Calculated properties

Compound, Case, Theory, Remark, Transition-state energy (relative to the separated reactants) [eV]
amorphous Ta2O5 with 4.7 OH per nm², "reaction [C2H5O]* + Hf(NMe2)4 → NMe2* + [C2H5O]Hf(NMe2)3 (Hf(NMe2)4 = tetrakis(dimethylamido)hafnium) at a full inhibitor layer of ethanol (bound by EtOH + OH* → C2H5O* + H2O; 4.7 per nm²), 1.27 nm² cell", optB88-vdW//r2SCAN+rVV10, "not checked against measurements; from a constrained structure, not a true saddle; one patch of a glass that a learned potential made; the products lie above the transition state; the slab has a lower form", -0.64